Computed values

| crystal | case | method | r(Sc–O), ligand alcohol [Å] | smallest bond length r(Sc–O) to a ligand carboxyl group [Å] | length of the longest scandium–carboxyl oxygen bond [Å] | min. Sc–water bond length [Å] | length of the longest scandium–water bond [Å] |
|---|---|---|---|---|---|---|---|
| water-solvated [Sc(C₄H₃O₆)(H₂O)₄] complex | distorted capped trigonal prismatic, singlet, ligand bound by 1 alcohol O and 2 carboxyl O, protonated at alcohol O; ligand, in any protonation state: L-tartrate | B3LYP-D4/C-PCM with no outer waters | 2.000 | 2.122 | 2.164 | 2.232 | 2.294 |